| Formula | Symmetry | System | Functional | Remark | Result |
|---|---|---|---|---|---|
| β-Si3N4(10-10) with 4.5 HBr/nm² adsorbed on the bare surface | - | 1.32 nm² surface cell | HSE06//r2SCAN+rVV10 | a rebuilt layer, which a real surface needn't reach | shift of the vacuum level from the unmodified surface (against the potential deep in the slab) -0.50 eV |
| HfO2 | Pca21 | C on O's site, on the O site with 3 Hf neighbours at a mean 2.10 Å, net spin 1 μB at charge +1 and 0 μB at charge 0, in a metastable form at charge +1 | DD-r2SCAN | from an extrapolated curve; such barriers missed their lab check, and real ones can be far lower | classical capture barrier from the configuration-coordinate curves (hole capture at charge 0) 1.21 eV |
| 4H-SiC | P63mc | Be on Si's site next to Ti on Si's site, on the hexagonal site of Si and the quasi-cubic site of Si, net spin 2 μB at charge 0 and 1 μB at charge -1 | HISS | the spin is unsure; such barriers missed their lab check, and real ones can be far lower | Marcus capture barrier (hole capture at charge -1) 0.00 eV |
| hexagonal boron nitride | - | C-Mg pair (C_B–Mg_B), q=+1, site symmetry C1, expt. lattice | PBEsol | - | bond length C-N (the shortest at the defect) 1.310 Å |
| amorphous InGaZnO4 surface at a coverage of 6.9 OH per nm² | - | Ga atom (in CH3Ga; bonded to C, and to 3 O of the surface) of the adsorbed product of the step O-H* + O-GaMe2* → (O)2GaMe* + CH4 (earlier: GaMe3 binds at O-H and loses Me as CH4), adsorbed at a surface density of 0.86 × 10¹⁴ per cm² | PBEsol ΔSCF on r2SCAN+rVV10 geometries | its lab check passed, but had no case like this; one small patch, and a learned potential made the glass; the surface is metastable, as it has a lower form; the product may have lower forms | core-level Ga 2p3/2 binding-energy shift (relative to the substrate's own line) 0.58 eV |
| GaAs(110) (clean surface) | - | C atom (bonded to H, 2 C and Hf; one of 5 alike) of intact adsorbed HfCp(NMe2)3, adsorbed at a surface density of 0.74 × 10¹⁴ per cm² | HSE06 ΔSCF on r2SCAN+rVV10 geometries | not checked against measurements | core-level C 1s binding-energy shift (relative to C bonded to H, 2 C and Hf in gaseous HfCp(NMe2)3) -0.07 eV |
| α-quartz SiO2 | P3221 | Al on Si's site next to interstitial K, charge 0, atom: K with 8 O at 2.38 to 3.01 Å, 1 Al at 2.94 Å and 1 Si at 2.97 Å, part of the defect | r2SCAN ΔSCF | such values missed their lab check, which had only other elements | core-level K 2p binding-energy shift (relative to interstitial K at charge +1) -1.06 eV; initial-state part of the K 2p shift (relative to interstitial K at charge +1) -1.05 eV; final-state (screening) part of the K 2p shift (relative to interstitial K at charge +1) -0.01 eV |
| the gas-phase protolysis AlH(CH3)2 + CH3CH(CH3)OH → AlH(CH3CH(CH3)O)(CH3) + CH4 | - | - | PW6B95-D3(BJ)//ωB97X-D3(BJ) | - | reaction enthalpy at 298 K -148.2 kJ/mol |
| amorphous In-Ga-Zn oxide (In:Ga:Zn = 10:1:1) | - | Zn atom (bonded to 4 O; 3.66 Å from the defect) at interstitial H (charge +1; as a hydroxyl; nearest metals In at 2.6 Å, Ga at 2.7 Å, In at 2.7 Å, In at 3.3 Å and In at 3.4 Å) | LAK on r2SCAN geometries | such values missed their lab check; a learned potential made the glass; includes a lasting rearrangement of the glass | quadrupole coupling C_Q of ⁶⁷Zn 19.1 MHz |
| hexagonal lanthanum oxide | P-3m1 | N-Si pair (N_O–Si_La), charge +3, spin 1/2, on the O site with 4 La at a mean 2.39 Å, about C1 symmetry, nucleus: La with 7 O at 2.30 to 2.86 Å, 3.63 Å from the atom with the most spin | r2SCAN on HSE06 geometries | the isotropic part lacks core polarization | isotropic ¹³⁹La hyperfine coupling a 11.2 MHz; axial ¹³⁹La hyperfine coupling b (A∥ = a + 2b) 3.73 MHz |
| the reaction BH3* → BH2* + H* on Rh(211) precovered with 5.6 Cl per nm² | - | 1.07 nm² cell | optB88-vdW//rev-vdW-DF2 | the same calculation in rev-vdW-DF2 missed its lab check on clean surfaces' barriers; the top lies below the separated reactants or products | activation barrier from the adsorbed reactant -0.03 eV; reverse activation barrier from the separately adsorbed products 0.32 eV; energy of the transition state less that on the clean surface, both relative to the gas 0.75 eV |
| a-In-Zn-O (cation ratio In:Zn = 5:1) | - | In atom (bonded to 5 O at 2.04 to 2.18 Å), non-defective cell, melt-quench realization 3 | HSE06 on r2SCAN geometries | such values missed their lab check, which had only other elements; a learned potential made the glass | quadrupole coupling C_Q of ¹¹⁵In 117 MHz |
| methanol adsorbed on clean TaC(100) | - | 0.78 intact molecules per nm² | r2SCAN+rVV10 | - | shortest bond from adsorbate O to surface Ta 2.31 Å; largest change in C-O bond length on adsorption 0.019 Å; largest change in O-H bond length on adsorption 0.008 Å; largest change in C-H bond length on adsorption -0.004 Å |
| Hf(NH3)Cl3(ads) on HfN(100) with Hf/N termination | - | - | r2SCAN+rVV10//rev-vdW-DF2 | the same calculation in rev-vdW-DF2 missed its lab check | formation energy (against Hf(s), HCl(g), NH3(g) and H2(g)) -8.64 eV |
| amorphous In-Ga-Zn-O (In:Ga:Zn = 2:1:2) | - | Zn atom (bonded to 4 O; 3.40 Å from the defect) at an O vacancy (charge 0; the missing O was bonded to 2 In and 1 Ga; nearest metals In at 1.5 Å, In at 2.0 Å, Ga at 2.1 Å, Ga at 3.2 Å and Zn at 3.4 Å) | LAK on r2SCAN geometries | such values missed their lab check; a learned potential made the glass | quadrupole coupling C_Q of ⁶⁷Zn 9.4 MHz |
| Ni(CH3CH(CH3)NCHCHNC(CH3)CH3) on the Al-terminated Ni2Al3(10-11) surface | - | - | rev-vdW-DF2 | this method missed its lab check | formation energy (against Ni(s), CH4(g), NH3(g) and H2(g)) 5.19 eV |
| bare germanium (001) wafer surface, 2×1 reconstructed | - | reaction SiH2Br2(g) → SiH2Br* + Br* (dissociative adsorption; the two halves go to facing atoms of two dimer rows) at whichever two nearby dimer atoms give the lowest path (bare Ge and bare Ge), 2.56 nm² surface cell | r2SCAN+rVV10 | this method missed its lab check on barriers; no saddle was found; the barrier from the intact adsorbed state is unknown | activation barrier (from the start of the path) 0.00 eV |
| amorphous In-Ga-Zn-O (In:Ga:Zn = 1:3:2) | - | O atom (bonded to 1 In, 1 Ga and 2 Zn; 2.93 Å from the defect) at interstitial H (charge -1; as a hydroxyl; nearest metals Ga at 2.4 Å, Zn at 2.4 Å, In at 2.7 Å, Ga at 3.0 Å and Ga at 3.0 Å) | r²SCAN | not checked against measurements; a learned potential made the glass; metals trap two of the electrons, and in HSE06 such forms are almost never as stable as charge +1; without the cell's charged background, about 0.2 eV higher per unit of positive charge; with the core hole its sign may differ | initial-state O 1s binding-energy shift (relative to its element's mean in the defect-free film) 0.12 eV; initial-state O 1s binding-energy shift (relative to the same atom without the defect) -0.08 eV |
| wurtzite ZnO | P63mc | Ni migration by the interstitial mechanism, path: the lowest for long-range travel within one plane, charge +2 | HSE06 | a rival form or path lies close; the supercell may bias an open shell's anisotropy; not checked against measurements | lowest principal value of the saddle's elastic dipole less the ground state's orientation average (positive if it expands the crystal) 3.5 eV; middle principal value of the saddle's elastic dipole less the ground state's orientation average (positive if it expands the crystal) 6.3 eV; highest principal value of the saddle's elastic dipole less the ground state's orientation average (positive if it expands the crystal) 7.3 eV |
| an α-In2Se3-type monolayer of AlInSe3 (Se-Al-Se-In-Se from the bottom) | - | the polar form is the one with its fourfold metal below, in a form with sixfold metals and the middle anion centred (AbCaB), on its own relaxed lattice | r2SCAN+rVV10 | not checked against measurements | energy relative to the polar form 248.80 meV per 5-atom cell |
| Ta solute atom in the Σ9 (114)/[1-10] symmetric tilt GB of face-centred cubic Ir | - | 1.25 nm² per solute atom | RPBE | the same calculation in r2SCAN missed its lab check | segregation energy from a substitutional site in bulk Ir (negative if bound) (most stable site) -0.56 eV |
| the reaction Me-amd* → CH3NC(CH3)NCH2* + H* on Al/Ru-terminated RuAl(110) | - | Me-amd: N,N'-dimethylacetamidinate | RPBE//rev-vdW-DF2 | not checked against measurements | reaction energy (each species adsorbed separately) -0.13 eV |
| corundum (alumina) | - | Sc atom occupying an Al lattice site, defect charge -1, spin moment 1 μB, n_def = 1×10²⁰ cm⁻³, scattering by free carriers excluded, direction-averaged | r2SCAN + T-matrix and Boltzmann transport | this method missed its lab check on dopants that give free carriers; the defect's scattering is probably a little low; leaves out scattering by the defect's spin or reorientation | lattice thermal conductivity at 300 K (free paths limited by boundaries to 20 nm) 11.5 W/(m K); lattice thermal conductivity at 300 K (free paths limited by boundaries to 100 nm) 18.7 W/(m K); lattice thermal conductivity at 300 K (free paths limited by boundaries to 1000 nm) 27.8 W/(m K) |
| surface reaction AlH(hfac)(ads) → AlH(ads) + hfac(ads) on Cu(111) | - | hfac: hexafluoroacetylacetonate | harmonic transition-state theory on optB88-vdW//rev-vdW-DF2 | the same calculation in rev-vdW-DF2 missed its lab check on barriers; a much lower path may exist | log10 of the forward rate constant in s⁻¹ (200 °C) -13.3; log10 of the forward rate constant in s⁻¹ (300 °C) -8.7; log10 of the forward rate constant in s⁻¹ (400 °C) -5.5; log10 of the backward rate constant in s⁻¹ (300 °C, per site at unit coverages) 5.7 |
| zinc substituting for hafnium near the interface of amorphous HfO2 on amorphous InGaZn4O7 | - | 1.7 Å inside a-HfO2 from interface #1, 7 oxygen neighbours, Fermi level at the amorphous InGaZn4O7 VBM, relative to bulk hcp Zn and hcp Hf | r²SCAN | one site in one model; not checked against measurements | formation energy (charge -2) 10.21 eV |
| gas-phase formation of RhI(PF3)2 and SiH2ClI from RhCl(PF3)2 and SiH2I2 via ligand exchange | - | - | ωB97X-D3(BJ) | - | Rh-I distance (new bond in the first product) 2.54 Å; Rh-I Mayer bond order (new bond in the first product) 0.95; Hirshfeld charge on the Rh in the first product 0.08 e; Si-Cl distance (new bond in the second product) 2.04 Å; Si-Cl Mayer bond order (new bond in the second product) 1.18; Hirshfeld charge on the Si in the second product 0.30 e |
| gaseous GeH2Ph | - | name: dihydrido(phenyl)germanium | binary-encounter-Bethe (BEB) theory on G0W0 levels//ωB97X-D3(BJ) | not checked against measurements | total electron-impact ionization cross section at 50 eV 18.1 Å²; total electron-impact ionization cross section at 70 eV 18.7 Å²; total electron-impact ionization cross section at 100 eV 17.8 Å²; total electron-impact ionization cross section at 200 eV 13.7 Å²; total electron-impact ionization cross section at 500 eV 7.82 Å²; total electron-impact ionization cross section at 1000 eV 4.70 Å² |
| SiH3SiH2 adsorbed on CsCl-type RuSi(110), Ru/Si termination, Si precoverage 8.2 nm⁻² | - | surface cell area 0.97 nm² | rev-vdW-DF2 | the surface itself rearranges; an adsorbed state may be short-lived | shortest bond from adsorbate Si to surface Si 2.34 Å; longest Si-H bond length within the adsorbate 1.50 Å; Si-Si bond length within the adsorbate 2.35 Å |
| Si0.5Ge0.5(100)-(2×1), with one Cl on each dimer atom | - | etch step (*Si)SiCl3 → *SiCl + SiCl2(g) (SiCl2 leaving; once the site has reacted with 2 HCl), at the Si that starts bonded to Cl at 2.04, Cl at 2.04, Cl at 2.04 and Si at 2.38 Å, whose 2.04 Å bond breaks, whose 2.38 Å bond breaks, 1.22 nm² cell | r2SCAN+rVV10 | includes the strain of a crowded layer; may include the relief of strain in an etched pit; one random arrangement of the alloy | length of the new Si-Cl bond in the product 2.08 Å |
| Nb (niobium) | Im-3m | dissolved Mn | PBEsol on r2SCAN geometries | the same calculation in r2SCAN missed its lab check; this route is in doubt | equilibrium activation energy of diffusion as an interstitial, from its most stable site 2.32 eV |
| first transition state in the aqueous cleavage of the Si-C bond of Si(OH)2-CH2 in the ring Si(OH)2CH2(SiH2CH2)2 (a cluster model of SiC or SiCO) by HF2⁻ | - | 3 further explicit waters, etchant at 1 mol/L, associative path; at this point: Si-F forms | B3LYP-D4/C-PCM | - | Si-C distance (bond to the leaving group) 1.864 Å; magnitude of the imaginary frequency 128 cm-1; Si-F distance (forming bond) 2.336 Å; angle between the forming bond and the bond to the leaving group 81 degrees |
| individual N atom on the (211) surface of W | - | - | transition-state theory on r2SCAN+rVV10 with PBEsol's prefactor | this method missed its lab check on barriers; the program warned about an electronic state; the slab's magnetism may be an artefact | rate per path of hopping in the second easiest direction (25 °C) 4.8e-08 s⁻¹; rate per path of hopping in the second easiest direction (100 °C) 0.00057 s⁻¹; rate per path of hopping in the second easiest direction (250 °C) 26 s⁻¹; rate per path of hopping in the second easiest direction (400 °C) 9700 s⁻¹ |